First-principles data

Q: What does HISS give for Ga_Al point defect close to the interface of amorphous Al₂O₃ on amorphous InGa₃Zn₂O₈ (1.8 Å into the amorphous Al2O3 from interface 1, at a site bonded to 4 O) (remark: one site in one model; shallow levels aren't counted)?
A: The stable charge across the gap of amorphous InGa3Zn2O8 is 0.00 e.